DFT results

We ran PET-OMat-S (machine-learned potential) on a neutral Ni-on-Fe antisite in Fe2CoPdNi4 (Pmmm) (32-atom cell, from the pure elements) and found that its defect formation energy is 0.38 eV.
When a neutral Cu vacancy in Cu3Sn (P63/mmc) (24-atom cell, Sn-rich) is calculated with DFT-r2SCAN, the defect formation energy is 0.44 eV.
We ran r2SCAN+D3(BJ)-ATM on neutral interstitial N (N_i) in SD-Li2PNO2 (relative to the pure elements, supercell of 48 atoms) (remark: doubtful: it includes the strain energy of another functional's geometry) and found that its defect formation energy is 4.30 eV.
We ran DFT-PBEsol on a neutral Y-on-Sc antisite (Y_Sc) (site 2 of 3) in orthorhombic YSc2N3 (Pmmm, #47) (relative to the pure elements, supercell of 24 atoms) and found that its defect formation energy is 0.86 eV.